Calculated properties

Calculations on the V(111)/w-AlN(0001)/V(111) capacitor in short circuit (8 cation planes thick, bcc V strained to fit the film, abrupt single-domain model, at the interface that the polarization points toward) with r2SCAN+rVV10 (remark: not checked against measurements; an electrode reconstructed) yield a distance from the film's outermost cations to the electrode's first plane of 1.92 Å, a buckling of the electrode's first plane of 0.41 Å, a Bader charge of the nearer half of the electrode of -1.20 e/nm², a mean Bader charge of the film's outermost N of -2.40 e and a greatest height of the film's N beyond its outermost cations of -0.50 Å.
Calculations on a wurtzite AlN(0001) capacitor with Ru(0001) electrodes under short-circuit boundary conditions (8 cation planes thick, hcp Ru strained to fit the film, abrupt single-domain model, with 1 N added for each outermost cation at its top interface, polarized toward the top interface, at the interface that the polarization points away from) with r2SCAN+rVV10 (remark: not checked against measurements) yield a distance from the film's outermost cations to the electrode's first plane of 2.64 Å, a buckling of the electrode's first plane of 0.05 Å, a Bader charge of the nearer half of the electrode of 2.92 e/nm², a mean Bader charge of the film's outermost N of -2.08 e and a greatest height of the film's N beyond its outermost cations of 0.57 Å.
With r2SCAN+rVV10, we obtain for a shorted capacitor of polar (Pca21) Hf0.5Zr0.5O2 (111) between Rh(111) electrodes (6 cation planes thick, ordered alloy, fcc Rh strained to fit the film, abrupt single-domain model, polarization counted from cubic fluorite, with 1/2 O removed and 1/2 N added for each outermost cation at its top interface, polarized away from the top interface, at the interface that the polarization points toward) (remark: not checked against measurements) a distance from the film's outermost cations to the electrode's first plane of 2.73 Å, a buckling of the electrode's first plane of 0.17 Å, a Bader charge of the nearer half of the electrode of -1.15 e/nm², a mean Bader charge of the film's outermost O of -1.25 e and a greatest height of the film's O beyond its outermost cations of 0.77 Å.
Calculations on a shorted capacitor of tetragonal (P4mm) KNbO3 (001) between VN(001) electrodes (16 cation planes thick, ending in NbO2 below and KO above, rock-salt VN strained to fit the film, started as one domain, polarized toward the top interface, polarity named as it started, at the interface that the polarization points toward) with r2SCAN+rVV10 (remark: not checked against measurements; the film split into two opposed domains, so its polarization and field are only means) yield a distance from the film's outermost cations to the electrode's first plane of 2.64 Å, a buckling of the electrode's first plane of 0.82 Å, a Bader charge of the nearer half of the electrode of 3.39 e/nm², a mean Bader charge of the film's outermost O of -1.08 e and a greatest height of the film's O beyond its outermost cations of 0.48 Å.
Calculations on a short-circuited IrO$_{2}$(100)/Hf$_{0.5}$Zr$_{0.5}$O$_{2}$(001)/IrO$_{2}$(100) capacitor with a polar Pca2_1 film and O-terminated electrodes (6 cation planes thick, ordered alloy, rutile IrO2 strained to fit the film, abrupt single-domain model, polarization counted from cubic fluorite, polarity named as it started, at the interface that the polarization points away from) with r2SCAN+rVV10 (remark: not checked against measurements; the film distorted out of its phase; the film reconstructed here) yield a distance from the film's outermost cations to the electrode's first plane of 1.65 Å, a buckling of the electrode's first plane of 0.35 Å, a Bader charge of the nearer half of the electrode of -1.19 e/nm², a mean Bader charge of the film's outermost O of -1.10 e and a greatest height of the film's O beyond its outermost cations of 1.44 Å.
Calculations on a shorted capacitor of tetragonal (P4mm) PbZr0.5Ti0.5O3 (001) between Rh-ended RhAl(001) electrodes (17 cation planes thick, ending in (Zr,Ti)O2, ordered alloy, CsCl-type RhAl strained to fit the film, abrupt single-domain model, at the interface that the polarization points toward) with r2SCAN+rVV10 (remark: not checked against measurements; the electrode is strained by up to 5.2%) yield a distance from the film's outermost cations to the electrode's first plane of 1.89 Å, a buckling of the electrode's first plane of 0.00 Å, a Bader charge of the nearer half of the electrode of -1.23 e/nm², a mean Bader charge of the film's outermost O of -1.23 e and a greatest height of the film's O beyond its outermost cations of -0.31 Å.
Calculations on a shorted BaTiO$_{3}$-based FeCAP (P4mm phase, (001) orientation) with Al(001) electrodes (16 cation planes thick, ending in TiO2 below and BaO above, fcc Al strained to fit the film, started as one domain, polarized away from the top interface, at the interface that the polarization points away from) with r2SCAN+rVV10 (remark: not checked against measurements; an electrode reconstructed) yield a distance from the film's outermost cations to the electrode's first plane of 2.81 Å, a buckling of the electrode's first plane of 1.03 Å, a Bader charge of the nearer half of the electrode of 3.26 e/nm², a mean Bader charge of the film's outermost O of -1.58 e and a greatest height of the film's O beyond its outermost cations of 0.51 Å.
With r2SCAN+rVV10, we obtain for a shorted capacitor of polar (Pca21) Hf0.5Zr0.5O2 (111) between Ru(0001) electrodes (6 cation planes thick, ordered alloy, hcp Ru strained to fit the film, abrupt single-domain model, polarization counted from cubic fluorite, with Sn in place of all the outermost cations at its top interface, polarized away from the top interface, at the interface that the polarization points toward) (remark: not checked against measurements; the film became distorted at an interface) a distance from the film's outermost cations to the electrode's first plane of 2.84 Å, a buckling of the electrode's first plane of 0.16 Å, a Bader charge of the nearer half of the electrode of -0.52 e/nm², a mean Bader charge of the film's outermost O of -1.27 e and a greatest height of the film's O beyond its outermost cations of 0.82 Å.
Calculations on a shorted capacitor of polar (Pca21) Hf0.5Zr0.5O2 (001) between O-ended RuO2(100) electrodes (8 cation planes thick, ordered alloy, rutile RuO2 strained to fit the film, abrupt single-domain model, polarization counted from cubic fluorite, with 1/2 O added for each outermost cation at its top interface, polarized toward the top interface, at the interface that the polarization points toward) with r2SCAN+rVV10 (remark: not checked against measurements; the film reconstructed here) yield a distance from the film's outermost cations to the electrode's first plane of 1.80 Å, a buckling of the electrode's first plane of 0.77 Å, a Bader charge of the nearer half of the electrode of -0.22 e/nm², a mean Bader charge of the film's outermost O of -1.09 e and a greatest height of the film's O beyond its outermost cations of 1.80 Å.
With r2SCAN+rVV10, we obtain for a shorted capacitor of polar (Pca21) HfO2 (001) between Mo(110) electrodes (8 cation planes thick, bcc Mo strained to fit the film, abrupt single-domain model, polarization counted from cubic fluorite, with 1 O removed for each outermost cation at its top interface, polarized toward the top interface, at the interface that the polarization points toward) (remark: not checked against measurements; the film reconstructed here) a distance from the film's outermost cations to the electrode's first plane of 2.38 Å, a buckling of the electrode's first plane of 0.28 Å and a Bader charge of the nearer half of the electrode of -4.75 e/nm².
Calculations on ferroelectric t-BaTiO$_{3}$(001) (space group P4mm) between O-terminated RuO$_{2}$(110) electrodes in short circuit (11 cation planes thick, ending in BaO, rutile RuO2 strained to fit the film, single domain, polarity named as it started, at the interface that the polarization points away from) with r2SCAN+rVV10 (remark: not checked against measurements; the film didn't stay uniform, so its phase and any polarization are only the starting ones; an interface reacted) yield a distance from the film's outermost cations to the electrode's first plane of 1.97 Å, a buckling of the electrode's first plane of 0.14 Å, a Bader charge of the nearer half of the electrode of -0.94 e/nm², a mean Bader charge of the film's outermost O of -1.10 e and a greatest height of the film's O beyond its outermost cations of 1.15 Å.
Calculations on a shorted FeCAP made of (001)-oriented Pca21 ZrO$_{2}$ and W(110) electrodes (10 cation planes thick, bcc W strained to fit the film, abrupt single-domain model, polarization counted from cubic fluorite, at the interface that the polarization points toward) with r2SCAN+rVV10 (remark: not checked against measurements) yield a distance from the film's outermost cations to the electrode's first plane of 2.56 Å, a buckling of the electrode's first plane of 0.33 Å, a Bader charge of the nearer half of the electrode of 0.02 e/nm², a mean Bader charge of the film's outermost O of -1.26 e and a greatest height of the film's O beyond its outermost cations of 0.94 Å.
With r2SCAN+rVV10, we obtain for a shorted capacitor of polar (Pca21) Hf0.5Zr0.5O2 (111) between Pt(111) electrodes (10 cation planes thick, ordered alloy, fcc Pt strained to fit the film, abrupt single-domain model, polarization counted from cubic fluorite, at the interface that the polarization points toward) (remark: not checked against measurements; an electrode reconstructed) a distance from the film's outermost cations to the electrode's first plane of 2.77 Å, a buckling of the electrode's first plane of 0.32 Å, a Bader charge of the nearer half of the electrode of -1.66 e/nm², a mean Bader charge of the film's outermost O of -1.23 e and a greatest height of the film's O beyond its outermost cations of 0.82 Å.
Calculations on a (001)-oriented ferroelectric PbZr$_{0.5}$Ti$_{0.5}$O$_{3}$ film (P4mm) sandwiched between short-circuited TiN(001) electrodes (17 cation planes thick, ending in (Zr,Ti)O2, ordered alloy, rock-salt TiN strained to fit the film, abrupt single-domain model, at the interface that the polarization points toward) with r2SCAN+rVV10 (remark: not checked against measurements; the electrode is strained by up to 5.5%) yield a distance from the film's outermost cations to the electrode's first plane of 2.11 Å, a buckling of the electrode's first plane of 0.09 Å, a Bader charge of the nearer half of the electrode of 0.98 e/nm², a mean Bader charge of the film's outermost O of -1.32 e and a greatest height of the film's O beyond its outermost cations of -0.11 Å.
With r2SCAN+rVV10, we obtain for a shorted capacitor of wurtzite AlN (0001) between Al(111) electrodes (12 cation planes thick, fcc Al strained to fit the film, abrupt single-domain model, at the interface that the polarization points toward) (remark: not checked against measurements; an electrode reconstructed) a distance from the film's outermost cations to the electrode's first plane of 2.60 Å, a buckling of the electrode's first plane of 0.17 Å, a Bader charge of the nearer half of the electrode of -3.32 e/nm², a mean Bader charge of the film's outermost N of -2.41 e and a greatest height of the film's N beyond its outermost cations of -0.59 Å.
Calculations on a short-circuited TaN(111)/Hf$_{0.5}$Zr$_{0.5}$O$_{2}$(001)/TaN(111) capacitor with a polar Pca2_1 film and Ta-terminated electrodes (8 cation planes thick, ordered alloy, rock-salt TaN strained to fit the film, abrupt single-domain model, polarization counted from cubic fluorite, with 1/2 O removed and 1/2 F added for each outermost cation at its top interface, polarized away from the top interface, at the interface that the polarization points away from) with r2SCAN+rVV10 (remark: not checked against measurements) yield a distance from the film's outermost cations to the electrode's first plane of 2.92 Å, a buckling of the electrode's first plane of 0.69 Å, a Bader charge of the nearer half of the electrode of 2.76 e/nm², a mean Bader charge of the film's outermost F of -0.80 e, a mean Bader charge of the film's outermost O of -1.36 e and a greatest height of the film's F beyond its outermost cations of 1.72 Å.
Calculations on a shorted capacitor of polar (Pca21) Hf0.5Zr0.5O2 (001) between N-ended TiN(111) electrodes (8 cation planes thick, ordered alloy, rock-salt TiN strained to fit the film, abrupt single-domain model, polarization counted from cubic fluorite, with 1/2 H added for each outermost cation at its top interface, polarized toward the top interface, at the interface that the polarization points toward) with r2SCAN+rVV10 (remark: not checked against measurements; an electrode reconstructed; the film reconstructed here) yield a distance from the film's outermost cations to the electrode's first plane of 2.16 Å, a buckling of the electrode's first plane of 0.20 Å, a Bader charge of the nearer half of the electrode of -5.17 e/nm², a mean Bader charge of the film's outermost H of 0.56 e, a mean Bader charge of the film's outermost O of -1.28 e and a greatest height of the film's H beyond its outermost cations of 1.28 Å.
With r2SCAN+rVV10, we obtain for a shorted capacitor of polar (Pca21) Hf0.5Zr0.5O2 (001) on Ti-ended TiN(111) and under Al(111) (8 cation planes thick, ordered alloy, rock-salt TiN and fcc Al strained to fit the film, abrupt single-domain model, polarization counted from cubic fluorite, polarized toward the top interface, at the interface that the polarization points away from) (remark: not checked against measurements; the top electrode is strained by up to 6.9%; an electrode reconstructed) a distance from the film's outermost cations to the electrode's first plane of 2.80 Å, a buckling of the electrode's first plane of 0.14 Å, a Bader charge of the nearer half of the electrode of 6.17 e/nm², a mean Bader charge of the film's outermost O of -1.40 e and a greatest height of the film's O beyond its outermost cations of 1.69 Å.
Calculations on a shorted capacitor of tetragonal (P4mm) BaTiO3 (001) between Pt(001) electrodes (17 cation planes thick, ending in TiO2, fcc Pt strained to fit the film, abrupt single-domain model, with Sn in place of all the outermost cations at its top interface, polarized toward the top interface, reached by spontaneous reversal from the opposite polarity, at the interface that the polarization points away from) with r2SCAN+rVV10 (remark: not checked against measurements) yield a distance from the film's outermost cations to the electrode's first plane of 2.19 Å, a buckling of the electrode's first plane of 0.00 Å, a Bader charge of the nearer half of the electrode of 0.63 e/nm², a mean Bader charge of the film's outermost O of -1.14 e and a greatest height of the film's O beyond its outermost cations of 0.08 Å.
Calculations on a capacitor at V = 0 (film: wurtzite Ga$_{0.67}$Sc$_{0.33}$N (0001), both electrodes: NiAl (001) with Al termination) (8 cation planes thick, ordered alloy with zigzag chains of the rarer cation, CsCl-type NiAl strained to fit the film, abrupt single-domain model, at the interface that the polarization points toward) with r2SCAN+rVV10 (remark: not checked against measurements) yield a distance from the film's outermost cations to the electrode's first plane of 2.64 Å, a buckling of the electrode's first plane of 0.18 Å, a Bader charge of the nearer half of the electrode of 0.02 e/nm², a mean Bader charge of the film's outermost N of -1.66 e and a greatest height of the film's N beyond its outermost cations of -0.58 Å.
With r2SCAN+rVV10, we obtain for a capacitor at V = 0 (film: wurtzite Al$_{0.67}$Sc$_{0.33}$N (0001), both electrodes: TiN (111) with Ti termination) (8 cation planes thick, ordered alloy with zigzag chains of the rarer cation, rock-salt TiN strained to fit the film, abrupt single-domain model, with W in place of the metal of the electrode's first plane at its top interface, polarized away from the top interface, at the interface that the polarization points away from) (remark: not checked against measurements; the electrode is strained by up to 5.6%; an electrode reconstructed) a distance from the film's outermost cations to the electrode's first plane of 2.47 Å, a buckling of the electrode's first plane of 0.09 Å, a Bader charge of the nearer half of the electrode of 3.65 e/nm², a mean Bader charge of the film's outermost N of -2.00 e and a greatest height of the film's N beyond its outermost cations of 0.88 Å.